First-principles data

The reaction H(g) + SiH2Cl* → SiH2* + HCl(g) (abstraction by a radical) at a surface C atom on 4H-SiC(000-1) passivated with hydrogen except at the sites involved (H on an adjacent C atom, 0.98 nm² surface cell) was studied in r2SCAN+rVV10 (remark: charges from the smooth valence density), where its Bader charge of the reacting Si atom at the transition state equals 2.36 e, its Bader charge of the reacting Cl atom at the transition state equals -0.53 e and its Bader charge of the reacting H atom at the transition state equals 0.08 e. La in place of Hf paired with a vacancy of O at the 180° domain wall on (100) in polar orthorhombic (Pca21) HfO2 (with the tetragonal pattern kept and the polar layers in register, charge +1, defect at (0.5, 0, 0.5) and (0.25, -0.25, 0.75) of the non-polar parent's cell, 3-fold O site, one defect per 51 Å² of wall, wall moving with oxygen staying in its cation tetrahedron) was studied in LDA on r2SCAN+rVV10 geometries (remark: not checked against measurements; depends on the cell's width), where its barrier for the same area of wall without the defect equals 0.316 eV. Within RPBE//rev-vdW-DF2, CH2CCH2 adsorbed on the N-terminated (10-11) surface of ε-TaN (remark: the same calculation in rev-vdW-DF2 missed its lab check on binding energies) is found to have a harmonic free energy of adsorption at 10 Pa (200 °C) of -0.97 eV, a harmonic free energy of adsorption at 10 Pa (300 °C) of -0.69 eV and a harmonic free energy of adsorption at 10 Pa (400 °C) of -0.41 eV. Within r2SCAN+rVV10, EtOH adsorbed on Ru(0001), with a quarter layer of O in hcp hollows (2×2) (coverage 0.99 per nm², intact) (remark: not checked against measurements) is found to have an adsorption energy (negative if bound) of -1.23 eV. thermal ALD of Rh on Rh(111) from RhH(CO)4, then HI, then H2 (doses: 10 Pa for 2 s then 100 Pa for 10 s then 100 Pa for 10 s, with 5 s purges) was studied in a mean-field microkinetic model on rev-vdW-DF2 (worse than guessing on published processes) (remark: this model missed its lab check; the model has no sink for the precursor's carbon, so any that stays limits growth; the precursor may go on decomposing, so the real window may end far lower; the film may be impure; by-products leave only because the model's crowding weakens their binding), where its lowest temperature of the ALD window (scanned from 50 to 400 °C) equals 50 °C. Within r2SCAN+rVV10, a surface Cu atom (bonded to 9 Cu, and to N of the adsorbate; 0.1 Å above the adsorbate-free surface's top heavy atom; one of 2 alike) beside intact adsorbed MeNHNH2 on Cu(111) (clean surface) (adsorption density 1.14 nm⁻²) is found to have a shortest bond length Cu-Cu of 2.50 Å, a longest bond length Cu-Cu of 2.61 Å and a bond length Cu-N (to the adsorbate) of 2.14 Å. An O atom (bonded to 3 In and 1 Ga at 1.84 to 2.53 Å) in amorphous In-Ga-Zn oxide (In:Ga:Zn = 2:1:1) (defect-free, quenched sample 6) was studied in HSE06 on r2SCAN geometries (remark: such values missed their lab check; a learned potential made the glass), where its quadrupole coupling C_Q of ¹⁷O equals 3.66 MHz. one Co atom adsorbed on 4% biaxially tensile-strained free-standing monolayer h-BN with a single B vacancy was studied in RPBE on r2SCAN+rVV10 geometries (remark: the same calculation in r2SCAN+rVV10 missed its lab check), where its binding energy (at its deepest site, against the free atom, positive if bound) equals 7.63 eV and its energy relative to an adatom on the pristine sheet (at its deepest site) equals -7.46 eV.